compound & symmetry & system & theory & remark & result \\
\hline
Ca3SiO & Imma & Cr replacing Ca (10-fold site), 16.7% Cr & PBEsol+U+SOC & - & total spin moment ms of the cell 4.016 μ_B; max. atomic spin moment ms 3.958 μ_B; magnitude of the largest atomic orbital magnetic moment 0.028 μ_B \\
Al2CrZr3C2 & P3m1 & neutral Zr monovacancy (site 2 of 3), 32-atom cell & r²SCAN & - & mean outward displacement of first-shell atoms from the defect site 0.063 angstrom; maximum atomic displacement in the host lattice 0.143 angstrom \\
Ga2In2AsSb3 & P3m1 & (11-20) surface plane, 4.4 Å film & r2SCAN+D3(BJ) & - & computed electronic band gap 1.68 eV \\
AuPtCa2 & Fm-3m & Y replacing Ca, 1 in 16 & r2SCAN+SOC & doubtful: it includes the strain energy of another functional's geometry & ΔE_sub -0.56 eV \\